DFT results

Crystal & Space group & System & Method & Remark & Result \\
\hline
orthorhombic chromium tetraboride (CrB₄) & Immm & r2SCAN-relaxed structure, a < b < c & r2SCAN & the lattice has imaginary phonons at 295 K in one or more functionals & ballistic conductance per area (across the (001) plane) 0.216 ×10¹⁵ S/m²; ballistic conductance per area (across the (100) plane) 0.107 ×10¹⁵ S/m²; ballistic conductance per area (across the (010) plane) 0.256 ×10¹⁵ S/m²; ballistic conductance per area (across the (110) plane) 0.162 ×10¹⁵ S/m²; ballistic conductance per area (across the (101) plane) 0.146 ×10¹⁵ S/m²; ballistic conductance per area (across the (011) plane) 0.238 ×10¹⁵ S/m² \\
cubic HfIr₃ & Pm3̄m & - & r2SCAN & not checked against measurements & ballistic conductance per area (across the (001) plane) 0.907 ×10¹⁵ S/m²; ballistic conductance per area (across the (110) plane) 0.875 ×10¹⁵ S/m²; ballistic conductance per area (across the (111) plane) 0.883 ×10¹⁵ S/m²; ballistic conductance per area (mean over all planes) 0.889 ×10¹⁵ S/m² \\
YHg3 & P63/mmc & r2SCAN structure & r2SCAN+SOC & - & ballistic conductance per area (across the (0001) plane) 0.485 ×10¹⁵ S/m²; ballistic conductance per area (across the (10-10) plane) 0.521 ×10¹⁵ S/m²; ballistic conductance per area (across the (11-20) plane) 0.535 ×10¹⁵ S/m²; ballistic conductance per area (across the (10-11) plane) 0.521 ×10¹⁵ S/m² \\
A15 Nb₃Si & Pm3̄n & structure optimized with r2SCAN & PBEsol & the lattice has imaginary phonons at 295 K in one or more functionals & ballistic conductance per area (across the (001) plane) 0.766 ×10¹⁵ S/m²; ballistic conductance per area (across the (110) plane) 0.817 ×10¹⁵ S/m²; ballistic conductance per area (across the (111) plane) 0.840 ×10¹⁵ S/m² \\
tetragonal As₂Ni₄Sc & P4₂/mnm & structure optimized with r2SCAN & r2SCAN & - & ballistic conductance per area (across the (001) plane) 0.595 ×10¹⁵ S/m²; ballistic conductance per area (across the (100) plane) 0.339 ×10¹⁵ S/m²; ballistic conductance per area (across the (110) plane) 0.351 ×10¹⁵ S/m²; ballistic conductance per area (across the (101) plane) 0.550 ×10¹⁵ S/m²; ballistic conductance per area (across the (111) plane) 0.523 ×10¹⁵ S/m² \\
Na2HgPb & Cmcm & r2SCAN structure, axes c < b < a & PBEsol & - & ballistic conductance per area (across the (111) plane) 0.195 ×10¹⁵ S/m² \\
PtPb2 & I4/mcm & r2SCAN structure & r2SCAN+SOC & - & ballistic conductance per area (across the (001) plane) 0.408 ×10¹⁵ S/m²; ballistic conductance per area (across the (100) plane) 0.523 ×10¹⁵ S/m²; ballistic conductance per area (across the (110) plane) 0.515 ×10¹⁵ S/m²; ballistic conductance per area (across the (101) plane) 0.455 ×10¹⁵ S/m²; ballistic conductance per area (across the (111) plane) 0.473 ×10¹⁵ S/m² \\
hexagonal Cu₉LaMg₂ & P6₃/mmc & structure optimized with r2SCAN & r2SCAN+SOC & - & ballistic conductance per area (across the (0001) plane) 0.524 ×10¹⁵ S/m²; ballistic conductance per area (across the (10-10) plane) 0.359 ×10¹⁵ S/m²; ballistic conductance per area (across the (11-20) plane) 0.365 ×10¹⁵ S/m²; ballistic conductance per area (across the (10-11) plane) 0.382 ×10¹⁵ S/m² \\